Q: What does r2SCAN give for LaAuSi2 in R-3m (on the lattice of LaRhSi2)?
A: The ρλ along the c-axis is 89.34 10⁻¹⁶ Ω m².

Q: What does r2SCAN give for Ca2PtRh3 in R-3m?
A: The ρλ along the c-axis is 12.07 10⁻¹⁶ Ω m².

Q: What does PBEsol give for trigonal Zr2HfC2N in P-3m1 (in the unit cell of Zr2NbC2N)?
A: The ρλ along the c-axis is 19.96 10⁻¹⁶ Ω m².

Task: estimate the r2SCAN result for tetragonal LaCo2B2 in I4/mmm (ε_biax = -2% in the (001) plane).
Answer: ρλ along the c-axis 11.59 10⁻¹⁶ Ω m², energy relative to the unstrained structure 11.06 meV/atom and ⟨σ_∥⟩ (tension positive) -6.636 GPa